DFT results

M06-SX gives Mo6Al7 in R-3m (+2% uniaxial strain along [0001]) a DOS within ~0.4 eV of E_F of 0.369 states/eV per atom.

optPBE-vdW predicts that AlPtV in P6_3/mmc (spin-paired calculation) has a DOS within ~0.4 eV of E_F of 1.141 states/eV per atom and an energy relative to the solution obtained from ferromagnetic initial spins of 2.78 meV per V atom.

BEEF-vdW gives Ag6CuNi3Ru6 in Fmm2 a DOS within ~0.4 eV of E_F of 1.046 states/eV per atom.

DFT-r2SCAN gives Mn4CuTe8 in F-43m a DOS within ~0.4 eV of E_F of 0.413 states/eV per atom, a spin polarisation near the Fermi level of 68.82 %, a Hill shear modulus of 17.29 GPa, a Hill-averaged Young's modulus of 45.23 GPa, an elastic stiffness coefficient c11 of 60.20 GPa and an elastic stiffness coefficient c12 of 28.70 GPa.

DFT-r2SCAN gives Cd4SSeSn4Te6 in P-1 (fixed Sn4Ge4SeSTe6 cell) a DOS within ~0.4 eV of E_F of 0.149 states/eV per atom.

DFT-PBEsol gives GaMn6Sn5Zr in P-6m2 (fixed ZrMn6GaPb5 cell) a DOS within ~0.4 eV of E_F of 0.642 states/eV per atom, a spin polarisation near the Fermi level of -12.94 %, a Hill shear modulus of 64.78 GPa, a Hill-averaged Young's modulus of 155.8 GPa, an elastic stiffness coefficient c11 of 197.6 GPa and an elastic stiffness coefficient c12 of 48.83 GPa.

DFT-PBEsol predicts that CN5Zr6 in C2/m (uniaxially strained by -1% along [010]) has a DOS within ~0.4 eV of E_F of 0.283 states/eV per atom, a strain energy of 1.562 meV per atom and a uniaxial stress σ (positive in tension) of -3.997 GPa.

TM gives AgAuTa3 in Cm a DOS within ~0.4 eV of E_F of 0.590 states/eV per atom.

rVV10 predicts that MoReS2Te2 in Cm ([001]–[010] shear strain: +2.4%) has a DOS within ~0.4 eV of E_F of 0.305 states/eV per atom, a strain energy of 2.251 meV per atom and a tangential stress of 1.337 GPa.

DFT-r2SCAN predicts that Ge3Mo5 in I4/mcm (uniaxially strained by -1.5% along [110]) has a DOS within ~0.4 eV of E_F of 0.638 states/eV per atom, a strain energy of 3.463 meV per atom and a uniaxial stress σ (positive in tension) of -4.955 GPa.

rev-vdW-DF2 predicts that MoSn3S6Se2 in Pm (remark: doubtful: the average over energy may be far from the value at the Fermi level itself, and can even change the other way) has a DOS within ~0.4 eV of E_F of 0.263 states/eV per atom.

DFT-PBEsol gives Ge4Ni4Ti3 in Immm (under 3 GPa) (remark: doubtful: the average over energy may be far from the value at the Fermi level itself, and can even change the other way) a DOS within ~0.4 eV of E_F of 0.590 states/eV per atom.

DFT-PBEsol gives As4HfPd4Zr2 in Pm (uniaxially strained by +2.25% along [001]) (remark: doubtful: the average over energy may be far from the value at the Fermi level itself, and can even change the other way) a DOS within ~0.4 eV of E_F of 0.256 states/eV per atom.

optB86b-vdW+SOC predicts that BMnPb in P2_1/m (up-down-up-down spin configuration) has a DOS within ~0.4 eV of E_F of 0.654 states/eV per atom, a largest on-site spin moment of 2.498 Bohr magnetons, a largest orbital moment magnitude on any atom of 0.039 Bohr magnetons and a relative total energy (ferromagnetic start = 0) of -51.48 meV per Mn atom.

DFT-PBEsol predicts that F5Ni2 in C2/c has a DOS within ~0.4 eV of E_F of 0.535 states/eV per atom, a spin polarisation near the Fermi level of 13.16 % and a largest on-site spin moment of 1.230 Bohr magnetons.

DFT-PBEsol predicts that CaMnO2 in P4/mmm (up-down-up-down spin configuration) has a DOS within ~0.4 eV of E_F of 0.268 states/eV per atom, a largest on-site spin moment of 2.954 Bohr magnetons and a relative total energy (ferromagnetic start = 0) of -53.49 meV per Mn atom.